Calculated properties

Ga3CoPr8 (space group P63mc, no. 186) by r²SCAN (remark: 4f levels left out) -> computed band gap 0.00 eV
BiSrO3 (space group R3, no. 146) by GW (G0W0 from r²SCAN) -> computed band gap 3.35 eV